Computed values

Task: estimate the optB86b-vdW result for the rhombohedral SrMg2Cu2Sn2 (10-11) surface in No. 166 (11.5 Å thick film).
Answer: E_vac − E_F 4.2 eV